Simulation summary

Formula & Space group & System & Theory & Remark & Result \\
\hline
Ag2RhO2F & P-3m1 & - & SOGGA11 & without LO-TO splitting & maximum zone-center phonon frequency (no LO-TO splitting) 438 cm^-1 \\
CdSnGeZnO4 & Pm & - & MS-PBEl & - & mean atomic volume 15.1 A^3/atom \\
AgZnPO4 & I-4 & +1.6% biaxial strain in the (001) plane, other dimensions held & HSE & - & computed band gap E_g 3.80 eV \\
orthorhombic MoNi & Pmma, no. 51 & - & GGA-PBEsol & without LO-TO splitting & maximum zone-center phonon frequency (no LO-TO splitting) 258 cm^-1 \\
Mg3SrO4 & Cmmm & - & MACE-MPA-0 (machine-learned potential) & - & E_form -2.63 eV per atom \\
monoclinic ordered SiSe0.5S1.5 & C2, no. 5 & - & GGA-PBEsol & - & ε_s 8.2 \\
triclinic Mg2ScWS5O & P1, no. 1 & - & r²SCAN & - & mass density 4.080 g/cc; mean nearest-neighbour distance 2.260 Å; lattice parameter a 6.118 Å; lattice parameter b 6.233 Å; c-axis length 6.415 Å; average distance d_avg from O to the 4 nearest atoms 2.335 Å \\
trigonal BaPtSO6 & P312, no. 149 & - & GGA-PBEsol & - & mean atomic volume 13.3 A^3/atom \\
rhombohedral ordered MgSn0.5Ge0.5O3 & R3, no. 146 & - & r²SCAN & - & electron effective mass m* 0.33 mₑ \\
PbZnS2 & Pmn21 & - & SevenNet-l3i5 (machine-learned potential) & - & E_form -0.61 eV per atom \\
trigonal ordered Ga0.5Al0.5P & P3m1, no. 156 & under uniaxial strain of +2% in the [11-20] direction & PBEsol on HSE06 bands with spin–orbit coupling & - & one-third of the trace of the electron mobility tensor at 300 K 334.4 cm2/V·s; μ_n (∥ stress, 300 K) 583.5 cm2/V·s; electron mobility μ_e at 300 K averaged over directions normal to the stress axis 209.9 cm2/V·s; μ_h (300 K, directional average) 270.0 cm2/V·s; average hole mobility perpendicular to the stress at 300 K 334.9 cm2/V·s \\
FePTe & P21/c & - & r²SCAN & - & mass density 7.159 g/cc; mean nearest-neighbour distance 2.329 Å; lattice parameter a 6.048 Å; lattice parameter b 5.938 Å; c-axis length 6.032 Å; β (conventional cell) 113.3 deg \\
monoclinic ordered CdSiP0.5Sb0.5As & C2, no. 5 & uniaxial strain ∥ [010]: +2%, transverse dimensions constant & r²SCAN+D4+SOC & - & computed E_g^dir 0.841 eV \\
NbWC & P3m1 & - & BEEF-vdW & - & mean atomic volume 13.3 A^3/atom \\
trigonal In3P2As & P-3m1, no. 164 & uniaxial strain ∥ [0001]: +1%, transverse dimensions constant & r²SCAN & - & ρ(300 K) 52.8 μΩ cm \\
RbLiZnF6 & P312 & on the lattice of RbLiHgF6 & HSE & doubtful: a missing or small moment may come from starting with too little spin, or none & density of electronic states g(E) within roughly 0.2 eV on either side of the Fermi level 0.961 states/eV per atom \\
rhombohedral V2S3 & R-3c, no. 167 & at a pressure of 2 GPa & HSE & - & computed band gap E_g 0.00 eV \\
rhombohedral InAlO3 & R3c, no. 161 & lattice fixed to that of BiAlO3 & DD-RSH-CAM & - & computed band gap E_g 4.50 eV \\
trigonal AuPbAs & P3m1, no. 156 & - & r²SCAN & without LO-TO splitting & maximum zone-center phonon frequency (no LO-TO splitting) 160 cm^-1 \\
hexagonal SrAgBi & P6_3mc, no. 186 & - & mBJ & - & computed band gap E_g 0.00 eV \\
AgH2N & P-421m & - & DFT-LDA & without LO-TO splitting & maximum zone-center phonon frequency (no LO-TO splitting) 3173 cm^-1 \\
tetragonal ZrCu6Al & P4/mmm, no. 123 & lattice fixed to that of ZrNi6Al & HSE & - & density of electronic states g(E) within roughly 0.2 eV on either side of the Fermi level 0.352 states/eV per atom \\
tetragonal Ti2Ir & I4/mcm, no. 140 & - & GGA-PBEsol & - & minimum optical phonon frequency ω_min at the Γ point (imaginary modes negative) 72.31 cm^-1 \\
orthorhombic CH3Cl & Cmc2_1, no. 36 & at a pressure of 3 GPa & HSE06+D3 & - & computed band gap E_g 7.37 eV \\